Calculated properties

Within HSE, CaMgGe (P4/nmm, no. 129) is found to have a calculated largest spacing between adjacent energy levels near the Fermi level of 0.572 eV and a calculated occupied-unoccupied gap of 0.572 eV.